Calculated properties

DFT-r2SCAN gives orthorhombic Au3 Mn2 Zn1 (space group Cmmm, No. 65) a nearest neighbours (Au–Zn) of 2.71 Å and a nearest neighbours (Mn–Au) of 2.75 Å.
DFT-r2SCAN gives cubic Cs2 F6 Pd1 (space group Fm-3m, No. 225) a nearest neighbours (Pd–F) of 1.92 Å and a nearest neighbours (Cs–F) of 3.20 Å.
DFT-r2SCAN predicts that kappa-phase Zr9Mo4B has a nearest neighbours (Zr–B) of 2.56 Å, a nearest neighbours (Mo–Mo) of 2.70 Å and a nearest neighbours (Zr–Mo) of 2.91 Å.
DFT-r2SCAN predicts that tetragonal C1 Co1 Pd1 Sc2 (space group P4/mmm, No. 123) has a nearest neighbours (Co–C) of 1.78 Å, a nearest neighbours (Sc–C) of 2.29 Å and a nearest neighbours (Sc–Pd) of 2.90 Å.
DFT-r2SCAN predicts that cubic Ir1 Ni1 Sc1 Ti1 (space group F-43m, No. 216) has a nearest neighbours (Sc–Ir) of 2.70 Å, a nearest neighbours (Sc–Ni) of 2.70 Å and a nearest neighbours (Ti–Ni) of 2.70 Å.
r2SCAN+rVV10 predicts that KNaLaCl5 (space group C2/c) has a nearest neighbours (Na–Cl) of 2.61 Å, a nearest neighbours (La–Cl) of 2.76 Å and a nearest neighbours (K–Cl) of 3.04 Å.
r2SCAN+U predicts that monoclinic Cr1 O6 Ru1 Sr2 (space group C2/m, No. 12) has a nearest neighbours (Ru–O) of 1.94 Å, a nearest neighbours (Cr–O) of 1.96 Å and a nearest neighbours (Sr–O) of 2.56 Å.
DFT-r2SCAN predicts that tetragonal Au1 Mn1 Ni1 Pd1 (space group I-4m2, No. 119) has a nearest neighbours (Mn–Au) of 2.71 Å, a nearest neighbours (Mn–Pd) of 2.71 Å and a nearest neighbours (Ni–Pd) of 2.71 Å.
DFT-r2SCAN predicts that cubic Ba3 Si23 (space group Pm-3n, No. 223) has a nearest neighbours (Si–Si) of 2.34 Å and a nearest neighbours (Ba–Si) of 3.49 Å.
DFT-r2SCAN predicts that trigonal Ca2 In1 Zn6 (space group P-3m1, No. 164) has a nearest neighbours (Zn–Zn) of 2.55 Å, a nearest neighbours (Zn–In) of 2.81 Å and a nearest neighbours (Ca–Zn) of 3.15 Å.
DFT-r2SCAN gives CaNiSb (space group Pnma) a nearest neighbours (Ni–Sb) of 2.59 Å and a nearest neighbours (Ca–Ni) of 3.03 Å.
DFT-r2SCAN gives Ce4AsS3 (space group I4/mmm) a nearest neighbours (Ce–S) of 2.92 Å and a nearest neighbours (Ce–As) of 2.94 Å.